With TM, we obtain for In3Al3Rb4 [Imm2] (remark: doubtful: it includes the strain energy of another functional's geometry) an energy of mixing ΔE_mix (reference states: Rb2In3 and Rb2Al3, both in space group I4/mmm) of 41.97 meV/atom.